1. initially bare α-quartz SiO2(0001), closed by siloxane bridges, after adsorbing 2.8 HCl per nm², 1.44 nm² cell: r²SCAN+rVV10 (remark: a rebuilt layer, which a real surface needn't reach) average Bader charge on added Cl atoms coordinated to 1 Si -0.78 e, average Cl–Si bond length of added Cl bonded to 1 Si 2.017 Å
2. amorphous InGaZnO<sub>4</sub> quenched at 3 K/ps, Zn atom (bonded to 4 O; to 5 O without the defect; 2.52 Å from the defect) at an O vacancy (charge 0; the missing O was bonded to 1 In, 1 Ga and 2 Zn; nearest metals Ga at 1.6 Å, Zn at 1.9 Å, Zn at 2.5 Å, In at 2.5 Å and Ga at 3.5 Å): r2SCAN (remark: not checked against measurements; a learned potential made the glass; with the core hole its sign may differ) Zn 1s binding energy shift in the initial-state approximation, relative to the Zn mean in the pristine film 0.14 eV, Zn 1s BE shift (initial state only, same atom, defective minus pristine) 0.30 eV